[HISS] CeSnO4 in No. 123: lowest ω_opt(Γ) (< 0 if imaginary) = -270.5 cm-1
[PBEsol] Li2PtO3 in No. 12, +0.75% axial strain in the [100] direction: lowest ω_opt(Γ) (< 0 if imaginary) = 136.0 cm-1, direction-averaged optical dielectric constant = 5.478, directionally averaged long-wavelength refractive index = 2.340
[HSE06] ZrV2C2 in No. 71, with the lattice vectors of TiV2C2: lowest ω_opt(Γ) (< 0 if imaginary) = 197.7 cm-1
[rVV10] Bi4P2S3 in P-3m1, on the lattice of Bi4As2S3: lowest ω_opt(Γ) (< 0 if imaginary) = -54.35 cm-1
[PBEsol] ordered Mg0.2Cd0.4Zn0.4O in No. 160, biaxial ε∥ = +1%, (10-10) plane: lowest ω_opt(Γ) (< 0 if imaginary) = 33.60 cm-1
[PBEsol] CsAuCdSe2 in No. 67: lowest ω_opt(Γ) (< 0 if imaginary) = 29.25 cm-1, direction-averaged optical dielectric constant = 6.001, directionally averaged long-wavelength refractive index = 2.450
[PBEsol] Ba2Cu3AgO4 in C2/m, -1% uniaxial strain along [010]: lowest ω_opt(Γ) (< 0 if imaginary) = 22.99 cm-1, direction-averaged optical dielectric constant = 6.265, directionally averaged long-wavelength refractive index = 2.503
[PBEsol] K2AlH5 in No. 123: lowest ω_opt(Γ) (< 0 if imaginary) = 103.2 cm-1, direction-averaged optical dielectric constant = 3.080, directionally averaged long-wavelength refractive index = 1.755, signed birefringence (nε − nω) = 0.122